Computed values

transition-state theory on rev-vdW-DF2//r2SCAN+rVV10 gives the reaction O-[C3H9Si]* + HfI4 → O-HfI3* + [C3H9Si]I at a full inhibitor layer of (dimethylamino)trimethylsilane (bound by SiMe3(NMe2) + H* → SiC3H9* + C2H7N; 2.5 per nm²), less one molecule per cell, on non-crystalline HfO$_{2}$ with 6.7 surface OH groups per square nanometer (10 Pa gas pressure, 1.19 nm² cell) (remark: not checked against measurements; one patch of a glass that a learned potential made; with estimated vibrations) a common logarithm of the forward reaction rate coefficient (per second, from the adsorbed state) at 250 °C of 0.7. r2SCAN with HSE06 band edges predicts that the As$_\text{i}$ defect in ferroelectric orthorhombic O$_{2}$Zr (under the most favourable growth conditions for the dopant, Δμ_As = 0 eV relative to the elemental phase) (remark: a lower state may be missing; not checked against measurements) has an E$_{form}$ at the VBM (q = +4) of -3.81 eV, an E$_{form}$ at the VBM (q = +3) of -2.55 eV, an E$_{form}$ at the VBM (q = +2) of 0.99 eV, an E$_{form}$ at the VBM (q = +1) of 3.61 eV, an E$_{form}$ at the VBM (q = 0) of 7.40 eV and an E$_{form}$ at the VBM (q = -1) of 10.97 eV. B2GP-PLYP-D3(BJ)//ωB97X-D3(BJ) gives the gas-phase dissociative electron attachment e⁻ + SnMe(OMe) → SnMe + OCH3⁻ (remark: not checked against measurements) a reaction threshold energy from thermochemistry at 0 K of 1.92 eV. ωB97M-V/C-PCM//B3LYP-D4 predicts that the aqueous cleavage of the Si-O bond of Si(OH)3-OSO2OH (a cluster model of SiO2 in sulfuric acid) by water (helped by H3PO4) (3 extra explicit H2O, [etchant] = 1 M, associative pathway) (remark: this method missed its lab check) has a G$_{rel}$ of the reactant complex (RC) at 25 °C, with the infinitely separated reactants set to zero of -19.9 kJ/mol, a free energy of the Si–O bond-forming transition state TS1 relative to the isolated reactants at 25 °C of 24.1 kJ/mol, a G$_{rel}$ of the intermediate (adduct, 25 °C, separated reactants as reference) of 11.1 kJ/mol, a ΔG$_{TS2}$ (Si-O breaking + H transfer, T = 25 °C, relative to the free reactants) of 4.3 kJ/mol and a Gibbs free energy change from the separated reactants to the product complex at 25 °C of -23.2 kJ/mol.